Task: estimate the optB88-vdW//rev-vdW-DF2 result for the reaction Ru(chd)(CO)3* → Ru(chd)(CO)2* + CO* on Ru(0001) (chd: 1,3-cyclohexadiene) (remark: this method puts whole depositions too far uphill).
Answer: energy of reaction with all species adsorbed separately -0.64 eV

Q: What does r2SCAN+rVV10 give for the reaction HfCpCl3 → C5H4Cl3Hf* + H* (by C-H scission; HfCpCl3 = trichloro(cyclopentadienyl)hafnium) on bare Mo(110) (1.12 nm² cell) (remark: not checked against measurements; other bonds change too)?
A: The reaction energy with the products still adsorbed and the surface annealed, referenced to the separated reactants is -3.59 eV.

Task: estimate the rev-vdW-DF2//r2SCAN+rVV10 result for the reaction MoO2Cl2 → MoO2Cl* + Cl* at a full inhibitor layer of acetylacetone (enol) (bound by Hacac + OH* → C5H7O2* + H2O; 3.3 per nm²), less one molecule per cell, on amorphous HfO2 with 6.7 OH per nm² (1.19 nm² cell) (remark: not checked against measurements; one patch of a glass that a learned potential made).
Answer: reaction energy from the separated reactants to the adsorbed products -0.89 eV

Q: What does HSE06-D3(BJ)//r2SCAN+rVV10 with a ωB97M-V cluster correction give for the reaction O-MoCl4* + AlEt3 → O-MoEtCl3* + AlEt2Cl (ligand swap with a co-reactant; following O-H* + MoCl5 → O-MoCl4* + HCl; the grafted Mo is bonded to one O of the surface) on hydroxylated (101) surface of α-cristobalite SiO2, 4.9 OH nm⁻², all single silanols (1.63 nm² slab cell) (remark: not checked against measurements)?
A: The reaction energy ΔE, separated reactants → separated products is -1.16 eV, the ΔE_rxn from the separated reactants to the adsorbed products, prior to desorption is -2.52 eV and the energy needed to release the adsorbed product into the gas phase is 1.36 eV.